{"compound": "monoclinic HfO2", "space_group": "P21/c", "system": "W on Hf's site next to a vacancy of Hf, charge -1, spin 1/2, about C1 symmetry, nucleus: Hf with 7 O at 2.05 to 2.26 Å, 3.63 Å from the atom with the most spin", "method": "hybrid DFT (HSE06)", "remark": "this charge is never the stable one", "∫(ρ↑ − ρ↓) dV over the atom's Voronoi cell [electrons]": 0.000}